| compound | symmetry | case | method | remark | result |
|---|---|---|---|---|---|
| aqueous-phase scission of the tantalum–oxygen bond in TaO(OH)2-OTaO(OH)2 (a molecular model for Ta2O5) by the HF2⁻ ion | - | 4 further explicit waters, etchant at 1 mol/L, an alternative to the lowest path found, a path on which the metal first binds the new group | ωB97M-V/C-PCM//B3LYP-D4 | this method missed its lab check; rough, as a constrained structure stands in for a saddle; the metal has fewer neighbors than in many solids, so may react far more easily than its film; the metal may hold too few waters; ωB97M-V's barriers on metals are below measured ones; forms with a further bridge, which can be much lower, were left out | Gibbs energy barrier at 25 °C (largest rise from the reactants or any minimum reached first) 84.4 kJ/mol |
| polar orthorhombic (Pca21) HfO2 with Nd on 6.25% of the cation sites and compensating vacancies on 1.56% of the O sites | - | (001) film at -2% biaxial strain, one quasi-random Hf30Nd2O63 cell, uniform polarization reversal through the tetragonal structure | HSE06 on r2SCAN+rVV10 geometries | the tetragonal structure is distorted; 4f levels left out | calculated band gap (at the transition state) 5.78 eV |
| rhombohedral perovskite LaAlO3 | - | F-vacancy pair (F_O–V_La), charge -2, atom: O with 2 Al at 1.86 to 1.87 Å and 3 La at 2.53 to 2.66 Å, 2.7 Å from the defect | r2SCAN meta-GGA | - | Bader charge of O (ground state) -1.55 e; change in the Bader charge of O (from the perfect crystal) 0.00 e |
| cubic CoSi | P2_13 | freestanding 0.62 nm thick membrane with (110) surface orientation, made, 12 atomic layers, both faces Si-terminated and cut 0.58 Å above the next Co/Si layer, with 3.7 H atoms/nm² adsorbed in an ordered layer on the top face | r2SCAN meta-GGA | magnetic here, unlike the bulk, perhaps spuriously | height of H above the film's highest atom 0.13 Å; shortest distance from adsorbed H to Co 1.63 Å |
| hydroxylated anatase TiO2(001) surface (4.7 terminal OH/nm²) | - | N atom (in C6H18N3Zr; bonded to 2 C and Zr, and to Ti of the surface; one of 2 alike) of the adsorbed product of the step O-H* + Zr(NMe2)4 → O-Zr(NMe2)3* + HNMe2, coverage 0.78 per nm² | r2SCAN ΔSCF on r2SCAN+rVV10 geometries | not checked against measurements; the real surface's full reconstruction is left out; the product may have lower forms | core-level N 1s binding-energy shift (relative to N bonded to 2 C and Zr in gaseous Zr(NMe2)4) 0.60 eV; initial-state part of the N 1s shift (relative to N bonded to 2 C and Zr in gaseous Zr(NMe2)4) 1.98 eV; final-state (screening) part of the N 1s shift (relative to N bonded to 2 C and Zr in gaseous Zr(NMe2)4) -1.38 eV |
| bare TiN(100) | - | one impact of a neutral 50 eV Ar atom, incident along the normal, on a line that passes 1.08 Å from N at the top and 1.12 Å from Ti 0.2 Å below the top, slab at 0 K | r2SCAN molecular dynamics | one trajectory, not a mean | greatest depth of the Ar (below the host's highest atom, negative above it) 0.62 Å; closest approach of the projectile to any N atom 1.59 Å; closest approach of the projectile to any Ti atom 1.51 Å; greatest recoil energy of any of the slab's Ti atoms 13.63 eV; greatest recoil energy of any of the slab's N atoms 5.63 eV |
| the gas-phase dissociative electron attachment e⁻ + InMe2(OAc) → InMe2⁻ + OAc | - | - | CCSD(T)//ωB97X-D3(BJ) | not checked against measurements | thermochemical threshold energy at 0 K 3.39 eV |
| Al2SbAs | P-4m2 | Zn on Al's site, an ordered alloy | r2SCAN+rVV10 with HSE06 band edges | spin-orbit coupling matters here, and is left out; not converged with the cell's size; may be too deep; only probably shallow; this method missed its lab check | transition level above valence band (0/-1) 0.17 eV; transition level below conduction band (0/-1) 1.17 eV |
| isolated Mg adatom on clean β-Mo2N(001) | - | unreacted with the surface | DFT (PBEsol) | the same calculation in r2SCAN+rVV10 missed its lab check | binding energy against the free atom (positive if bound) 1.84 eV |
| A-La2O3 | - | Zn dopant on a La site (Zn_La), charge -2, spin 1/2, about Cs symmetry, nucleus: La with 7 O at 2.34 to 2.76 Å, 6.16 Å from the atom with the most spin | DD-PBE0 on HSE06 geometries | this charge is never the stable one; the isotropic part lacks core polarization | isotropic ¹³⁹La hyperfine coupling a 30.7 MHz; axial ¹³⁹La hyperfine coupling b (A∥ = a + 2b) 0.22 MHz |
| hexagonal Al3Ir | P6_3/mmc | free-standing [0001] nanowire (d = 0.82 nm), 27 atoms per repeat, as Al20Ir7, 300 K, current along the wire | RPBE on rescaled r2SCAN geometries | not checked against measurements; partly reconstructed from the ideal cut | ballistic conductance (Fermi level shifted by -0.2 eV) 1.48 G₀; ballistic conductance (Fermi level shifted by -0.1 eV) 2.51 G₀; ballistic conductance (Fermi level shifted by +0.1 eV) 2.68 G₀; ballistic conductance (Fermi level shifted by +0.2 eV) 2.88 G₀ |
| monoclinic HfO2 | P21/c | Ba on Hf's site next to N on O's site, charge +2, spin 1/2, on the O site with 3 Hf at a mean 2.08 Å, about C1 symmetry, nucleus: Hf with 6 O at 2.00 to 2.22 Å, 3.26 Å from the atom with the most spin | DD-PBE0 on HSE06 geometries | the isotropic part lacks core polarization | isotropic ¹⁷⁷Hf hyperfine coupling a 6.38 MHz; axial ¹⁷⁷Hf hyperfine coupling b (A∥ = a + 2b) 1.31 MHz |
| RuF5 on the (0001) surface of ruthenium precovered with 9.8 oxygen atoms per nm² | - | 1.02 nm² cell | rev-vdW-DF2 | this method missed its lab check on clean surfaces | adsorption energy (negative if bound) -2.13 eV |
| 4H-SiC | - | vanadium dopant on a Si site paired with an interstitial F atom, 4H polytype, charge +1, spin 1/2, on the quasi-cubic site of Si, about C1 symmetry, nucleus: Si with 4 C at 1.82 to 1.97 Å and 1 V at 2.57 Å, 2.57 Å from the atom with the most spin | r2SCAN on HSE06 geometries | - | net spin on the atom (in its Voronoi cell) 0.016 electrons |
| tetragonal Ti2N | P4_2/mnm | Pd diffusing by the vacancy mechanism, on Ti's site, paired with a vacancy of Ti | RPBE on r2SCAN geometries | not checked against measurements | solute-vacancy binding energy (positive if they attract) 0.52 eV |
| bare GaAs(110) surface | - | C atom (bonded to 3 H and Al; one of 2 alike) of intact adsorbed AlMe2(OiPr), coverage 0.74 per nm² | PBEsol ΔSCF on r2SCAN+rVV10 geometries | not checked against measurements | core-level C 1s binding-energy shift (relative to C bonded to 3 H and Al in gaseous AlMe2(OiPr)) -1.39 eV |
| reaction Rh(CH2CHCHCH2)(Cp)* → Rh(CH2CHCHCH2)* + (Cp)* on Rh(211) precovered with 1.7 (Cp) per nm² | - | 1.78 nm² cell | r2SCAN+rVV10//rev-vdW-DF2 | the same calculation in rev-vdW-DF2 missed its lab check on clean surfaces' barriers; the layer rearranges into a higher form than its reference, and a lower one may exist; the search may have missed a lower arrangement of the layer; the slab's lower magnetic state isn't used | activation barrier from the adsorbed reactant 0.20 eV; energy of the transition state relative to the gas-phase reactant -3.13 eV |
| Si | - | Pt-S pair (Pt_Si–S_Si), charge -1, spin 1/2, about Cs symmetry, nucleus: S with 2 Si at 2.20 Å and 1 Pt at 2.40 Å, part of the defect, 2.4 Å from the atom with the most spin | DD-PBE0 on HSE06 geometries | this charge is never the stable one | quadrupole coupling eQVzz/h of ³³S 19.4 MHz; net spin on the atom (in its Voronoi cell) 0.021 electrons |
| a shorted capacitor of polar (Pca21) Hf0.5Zr0.5O2 (001) between O-ended RuO2(100) electrodes | - | 8 cation planes thick, ordered alloy, rutile RuO2 strained to fit the film, abrupt single-domain model, polarization counted from cubic fluorite, with 1/2 O added and 1/2 H added for each outermost cation at its top interface, polarized toward the top interface, planes counted from the interface that the polarization points away from | r2SCAN+rVV10 | not checked against measurements | out-of-plane polar cation-anion offset in cation plane 2 0.28 Å; out-of-plane polar cation-anion offset in cation plane 3 0.30 Å; out-of-plane polar cation-anion offset in cation plane 4 0.31 Å; out-of-plane polar cation-anion offset in cation plane 5 0.32 Å; out-of-plane polar cation-anion offset in cation plane 6 0.32 Å; out-of-plane polar cation-anion offset in cation plane 7 0.30 Å |
| reaction Ti(N(CH3)2)2Cl2(g) + 8 SiH2I2(g) → TiSi2(s) + 4 SiI4(g) + 2 CH3NCH2(g) + 2 SiH3Cl(g) + 6 H2(g) | - | - | CCSD(T) with measured sublimation enthalpies and rev-vdW-DF2's formation energy of the solid | - | reaction enthalpy at 298 K 2.00 eV |
| a regular O atom near the interface of SiO2 on the polar faces of 4H-SiC | - | 0.9 Å into the amorphous SiO2 from interface 1, the Si face, (0001), of 4H-SiC against SiO2, total charge +1, reaction: H in a bond of the channel → H on the interface's O | HSE06 + transition-state theory with a kT/h prefactor | one path at one site in one model; not checked against measurements | log10 of the zero-point-corrected reverse rate per second (at 125 °C) 0.1; log10 of the zero-point-corrected reverse rate per second (at 400 °C) 5.6 |
| unmodified nickel (111) | - | ordered monolayer of the phosphonic acid C18H39O3P (R-PO(OH)2 → RPO3H* + ½ H2, R = octadecyl), 3.21 molecules per nm², 1 per cell | BEEF-vdW on rev-vdW-DF2 geometries | this kind of calculation missed its lab check; such changes were mostly too negative | change in work function on coating -0.81 eV |
| rutile SnO2 with 3.1 substitutions per nm² (2 F for one O) on its originally clean (110) facet | - | 1.29 nm² cell | HSE06//r2SCAN+rVV10 | sensitive to the slab's thickness | highest occupied level of the slab's upper half (relative to vacuum) -9.93 eV; lowest unoccupied level of the slab's upper half (relative to vacuum) -6.63 eV |
| wurtzite-structure AlN containing 16.7 at.% zinc and 16.7 at.% silicon relative to total cations | - | (0001) film at 0% biaxial strain, one quasi-random Al32Zn8Si8N48 cell, uniform polarization reversal through the layered hexagonal structure | r2SCAN+rVV10 | - | volume per cation site (at the transition state) 19.11 Å³; c/a ratio (at the transition state) 1.484; calculated band gap (at the transition state) 3.05 eV |
| cubic Ni3Si | Pm-3m | Fe diffusing by the vacancy mechanism, on Ni's site, paired with a vacancy of Ni | PBEsol on r2SCAN geometries | not checked against measurements | solute-vacancy binding energy (positive if they attract) 0.02 eV |
| substitutional Sb on the Se site in a freestanding pentagonal PdSe2 monolayer | - | - | dielectric-dependent range-separated hybrid r2SCAN | - | most stable charge with Fermi level in mid gap 0.00 e; highest stable charge 1 e; lowest stable charge -1 e |
| amorphous In-Ga-Zn oxide (In:Ga:Zn = 3:1:1) | - | O atom (bonded to 4 In at 2.12 to 2.32 Å), defect-free, quenched sample 6 | r2SCAN with semicore states | such values missed their lab check; a learned potential made the glass | quadrupole coupling C_Q of ¹⁷O -3.10 MHz |
| amorphous HfO2 film on amorphous InGaZn4O7 | - | O atom (bonded to 3 Hf at 2.02 to 2.23 Å; 0.6 Å from the defect's centre; 3.7 Å into the amorphous HfO2 from the interface) at an O vacancy (charge +2; 3.7 Å into the amorphous HfO2 from the interface) in a stack | HSE06 ΔSCF | atoms' shifts narrowly missed their lab check; one small model of the interface; includes a wider rearrangement of the stack; atoms move off their sites; the defect has rebonded away from its first site | core-level O 1s binding-energy shift (relative to the same atom without the defect) 0.86 eV |
| fluorinated wurtzite ZnO(10-10), with 11.9 F per nm² | - | O atom (bonded to Ru, and to Zn of the surface) of intact adsorbed RuO4, coverage 0.75 per nm² | r2SCAN+rVV10 | the surface is metastable, as it has a lower form | bond length O-Ru 1.71 Å; bond length O-Zn (to the surface) 2.13 Å; height above the adsorbate-free surface's top heavy atom 0.0 Å |
| rutile GeO2, clean (110) surface | - | ordered monolayer of the alcohol C12H26O (R-OH → RO* + H*, R = dodecyl, H* on a surface anion) | rev-vdW-DF2 | this kind of calculation missed its lab check; sensitive to the slab's thickness; at one density or more, protons moved, so the layer isn't quite the equation's product | packing density with the lowest energy per molecule (out of 2.8, 3.74 and 4.2) 2.80 molecules/nm² |
| β-Ga2O3 | C2/m | Ca on Ga's site next to Cl on O's site, charge +1, spin 1/2, on the O site with 3 Ga at a mean 1.91 Å and the Ga site with 6 O at a mean 2.00 Å, about C1 symmetry, nucleus: Ga with 4 O at 1.83 to 1.87 Å, 4.32 Å from the atom with the most spin | HSE06 hybrid DFT | the isotropic part lacks core polarization | isotropic ⁶⁹Ga hyperfine coupling a -5.40 MHz; axial ⁶⁹Ga hyperfine coupling b (A∥ = a + 2b) 1.45 MHz |
| Mo_Ti defect 0.8 Å beneath the Si/Ti-terminated (210) surface of TiSi | - | axes b < c < a | rev-vdW-DF2 | - | height of Mo above the clean surface's top atoms -0.94 Å; displacement of Mo from the lattice site 0.11 Å; distance from Mo to the nearest Si 2.44 Å; distance from Mo to the nearest Ti 3.10 Å; Bader charge of Mo 0.17 e; largest displacement of a host atom 0.08 Å |